Crystal, Symmetry, Case, Method, Remark, a_iso(⁹¹Zr) [MHz]
ordered Hf0.5Zr0.5O2, "Pc, monoclinic", "Rh replacing Hf (RhHf), polar orthorhombic phase, Hf and Zr in alternate (001) planes, charge 0, spin 1/2, about C1 symmetry, nucleus: Zr with 7 O at 2.06 to 2.29 Å, 3.62 Å from the atom with the most spin", PBEsol on HSE06 geometries, hardly checked against measurements for such a metal; the isotropic part is numerically unsure by about 3 MHz; the isotropic part lacks core polarization, -12.7
monoclinic O2Zr, -, "complex formed by Cl replacing O and F replacing O (ClO–FO), charge -1, spin 1/2, on the O site with 3 Zr at a mean 2.09 Å and the O site with 3 Zr at a mean 2.09 Å, about C1 symmetry, nucleus: Zr with 7 O at 2.06 to 2.29 Å, 3.26 Å from the atom with the most spin", r²SCAN on HSE06 geometries, "hardly checked against measurements for such a metal; this charge is never the stable one; much of the isotropic part may be the PAW potential's error; the isotropic part is numerically unsure by about 3 MHz; the orbital term is left out, and may be large; the isotropic part lacks core polarization; in a test radical the isotropic part was over 25% off the all-electron value", 15.6
α-Al2O3, R-3c, "Ge on Al's site next to Zr on Al's site, charge -1, spin 1/2, about C3 symmetry, nucleus: Zr with 6 O at 2.01 to 2.18 Å, part of the defect, 2.68 Å from the atom with the most spin", PBEsol on HSE06 geometries, the isotropic part is numerically unsure by about 3 MHz; the isotropic part lacks core polarization, -25.2
bixbyite O3Y2, -, "complex formed by Ge replacing Y and Zr replacing Y (GeY–ZrY), charge +1, spin 1/2, on the Y site with 6 O at a mean 2.28 Å and the Y site with 6 O at a mean 2.28 Å, about C1 symmetry, nucleus: Zr with 6 O at 2.00 to 2.21 Å, part of the defect, 3.87 Å from the atom with the most spin", r²SCAN on HSE06 geometries, this charge is never the stable one; the isotropic part is numerically unsure by about 3 MHz; the isotropic part lacks core polarization; in a test radical the isotropic part was over 25% off the all-electron value, 1.46
O4SiZr, "I41/amd, tetragonal", "Zr vacancy (VZr), charge -1, spin 1/2, about C1 symmetry, nucleus: Zr with 8 O at 2.11 to 2.29 Å, 4.22 Å from the atom with the most spin", PBEsol on HSE06 geometries, this charge is never the stable one; the state is in doubt; the isotropic part is numerically unsure by about 3 MHz; the isotropic part lacks core polarization, 0.87
monoclinic HfO2, -, "complex formed by Zr replacing Hf and an O vacancy (ZrHf–VO), charge -1, spin 1/2, on the O site with 4 Hf at a mean 2.20 Å, about C1 symmetry, nucleus: Zr with 6 O at 2.12 to 2.28 Å, part of the defect and with the most spin", PBEsol on HSE06 geometries, "hardly checked against measurements for such a metal; much of the isotropic part may be the PAW potential's error; the isotropic part is numerically unsure by about 3 MHz; the orbital term is left out, and may be large; the isotropic part lacks core polarization", 32.9
α-quartz SiO2, P3221, "B on Si's site next to Zr on Si's site, charge 0, spin 1/2, about C1 symmetry, nucleus: Zr with 5 O at 1.91 to 2.84 Å, part of the defect, 2.06 Å from the atom with the most spin", HSE, the isotropic part is numerically unsure by about 3 MHz; the isotropic part lacks core polarization, 1.82
hexagonal La2O3, "P-3m1, trigonal", "complex formed by Zr replacing La and an O vacancy (ZrLa–VO), charge -2, spin 3/2, on the O site with 4 La at a mean 2.39 Å, about C3v symmetry, nucleus: Zr with 3 O at 2.06 Å, part of the defect, 3.42 Å from the atom with the most spin", r²SCAN on HSE06 geometries, hardly checked against measurements for such a metal; the isotropic part is numerically unsure by about 3 MHz; the isotropic part lacks core polarization; in a test radical the isotropic part was over 25% off the all-electron value, 48.9